First-principles data

DFT-PBEsol run on TaVMoRu [P4mm], ε_biax = +1.5% in the (100) plane, all other strains zero finished: calculated energy band gap = 0.00 eV
r2SCANh run on NaCd2InBr6 [R3] finished: calculated energy band gap = 1.93 eV
DFT-HSE06 run on Na4SrAs2 [R-3m] finished: calculated energy band gap = 1.09 eV
PBEsol+DMFT run on FeRh5 [P2/m] finished: calculated energy band gap = 0.00 eV
DFT-r2SCAN run on Ag2InAlSeS3 [P1] finished: calculated energy band gap = 1.45 eV
HISS run on CaAuZn2Si [I4mm] finished: calculated energy band gap = 0.00 eV
DFT (LDA) run on Ca2CoZnO2Se2 [P3m1] (remark: not the ground state) finished: calculated energy band gap = 0.00 eV
DFT-HSE06 run on InAlPSb [Pmm2] finished: calculated energy band gap = 0.94 eV
TPSS run on ZrRuBr6 [P31m] finished: calculated energy band gap = 1.48 eV
HISS run on ScPtAu [I4mm] finished: calculated energy band gap = 0.00 eV
DD-RSH-CAM run on Mg2SnGe2O8 [C2/m] finished: calculated energy band gap = 6.57 eV
TM run on ScRhCu2 [P4/mmm] finished: calculated energy band gap = 0.00 eV
DFT-r2SCAN run on Mg2RuGa3 [R-3m], -2% isotropic strain within the (0001) plane finished: calculated energy band gap = 0.00 eV
DFT-HSE06 run on RbTaO3 [Pm-3m], keeping the KTaO3 lattice finished: calculated energy band gap = 3.43 eV
RS-DDH run on InAl2N3 [P-3m1] finished: calculated energy band gap = 3.88 eV
DFT-PBEsol run on ScPdCuNi3 [R3m] finished: calculated energy band gap = 0.00 eV